Simulation summary

1. WMoN2 [P3m1], -2.4% biaxial strain in the (0001) plane, other dimensions held: r2SCAN meta-GGA mean density of states in a window of roughly ±0.2 eV centred on EF 0.307 states/eV per atom, strain-induced change in total energy 35.37 meV atom⁻¹, average in-plane stress (tensile positive) -24.46 GPa